{"compound": "2H-aluminum nitride", "system": "aluminum vacancy defect paired with calcium replacing aluminum, overall spin moment 0 μB when the defect charge is 0, 1 μB when it is -1", "method": "r2SCAN meta-GGA", "remark": "the spin is unsure; this method missed its lab check", "(0/-1) acceptor level above the valence band [eV]": 1.44, "(0/-1) acceptor level below the conduction band [eV]": 3.47}
{"compound": "alpha-quartz silica", "space_group": "P3₂21, #154", "system": "interstitial sodium atom paired with aluminum replacing silicon, ground-state configuration in each charge state", "method": "DD-r2SCAN", "remark": "the supercell may bias an open shell's anisotropy; not checked against measurements", "algebraically smallest eigenvalue of P_ij, the elastic dipole tensor, in the +1 charge state with E_F at the valence-band edge (positive if the crystal expands) [eV]": -0.9, "middle eigenvalue of the elastic dipole tensor, charge state +1, E_F at the valence band maximum (positive for lattice expansion) [eV]": 4.8, "largest eigenvalue of the defect force-dipole tensor at charge +1, with the Fermi level at the valence band edge (positive when the defect expands the lattice) [eV]": 10.6}